DFT results

At the PBE0-D3(BJ)//ωB97X-D3(BJ) level, the loss of C<sub>2</sub>H<sub>4</sub> from GeCl<sub>2</sub>(C<sub>2</sub>H<sub>4</sub>) to give GeCl<sub>2</sub> in the gas phase (remark: not checked against measurements) shows a BDE at 0 K of 0.32 eV.

According to ωB97M-V//ωB97X-D3(BJ), the gas-phase dissociation Ru(dmbd)(CO)3 → Ru(dmbd)(CO)2 + CO (dmbd: 2,3-dimethylbutadiene) (remark: not checked against measurements) has a BDE at 0 K of 1.65 eV.

According to PBE0-D3(BJ)//ωB97X-D3(BJ), the gas-phase dissociation TaF5(SMe2) → TaF4(SMe2) + F (remark: not checked against measurements) has a BDE at 0 K of 6.08 eV.

At the PBE0-D3(BJ)//ωB97X-D3(BJ) level, the gas-phase dissociation NHtBu → (CH3)2CNH + CH3 (parent molecule: tert-butylaminyl radical) (remark: not checked against measurements) shows a BDE at 0 K of 0.67 eV.

At the PBE0-D3(BJ)//ωB97X-D3(BJ) level, the gas-phase dissociation CoCp(C2H4)2 → CoCp(C2H4) + C2H4 (remark: not checked against measurements; the double hybrid and the other functionals disagree) shows a BDE at 0 K of 0.48 eV.

According to B2GP-PLYP-D3(BJ)//ωB97X-D3(BJ), the gas-phase dissociation BCl2(OtBu) → BCl2 + OtBu (remark: not checked against measurements) has a BDE at 0 K of 5.84 eV.

At the PBE0-D3(BJ)//ωB97X-D3(BJ) level, the gas-phase dissociation IrF3(NH2) → IrF2(NH2) + F (remark: not checked against measurements) shows a BDE at 0 K of 3.63 eV.

According to r2SCAN-D4//ωB97X-D3(BJ), the gas-phase dissociation SnF4(OH2) → SnF4 + H2O (remark: not checked against measurements) has a BDE at 0 K of 0.76 eV.

According to r2SCAN-D4//ωB97X-D3(BJ), the gas-phase dissociation InMe3(CO) → InMe2(CO) + CH3 (remark: not checked against measurements) has a BDE at 0 K of 2.45 eV.

According to ωB97M-V//ωB97X-D3(BJ), the gas-phase dissociation SnHMe2 → SnHMe + CH3 (remark: not checked against measurements) has a BDE at 0 K of 1.72 eV.

At the B2GP-PLYP-D3(BJ)//ωB97X-D3(BJ) level, the loss of OH from Se(OH)<sub>2</sub> to give Se(OH) in the gas phase (remark: not checked against measurements) shows a BDE at 0 K of 2.81 eV.

At the r2SCAN-D4//ωB97X-D3(BJ) level, the gas-phase dissociation CMe2 → CMe + CH3 (remark: not checked against measurements; a ground state's spin is unsure) shows a BDE at 0 K of 3.29 eV.

At the PBE0-D3(BJ)//ωB97X-D3(BJ) level, the gas-phase dissociation Hdmamp → CH2NMe2 + (CH3)2COH (parent molecule: 1-dimethylamino-2-methyl-2-propanol) (remark: not checked against measurements) shows a BDE at 0 K of 3.00 eV.

According to ωB97M-V//ωB97X-D3(BJ), the gas-phase dissociation HfCpCl2 → HfCpCl + Cl (remark: not checked against measurements; a ground state's spin is unsure; spin-contaminated) has a BDE at 0 K of 5.17 eV.

According to PBE0-D3(BJ)//ωB97X-D3(BJ), the gas-phase dissociation MoCpCl(CO)3 → MoCp(CO)3 + Cl (remark: not checked against measurements) has a BDE at 0 K of 3.08 eV.

At the CCSD(T)//ωB97X-D3(BJ) level, the loss of CF<sub>2</sub> from C<sub>2</sub>F<sub>3</sub>Cl to give CFCl in the gas phase (parent molecule: chlorotrifluoroethylene) (remark: not checked against measurements) shows a BDE at 0 K of 3.44 eV.